Simulation summary

r2SCAN predicts that Mg3Te2Se (Cc) has a calculated least direct gap of 2.95 eV.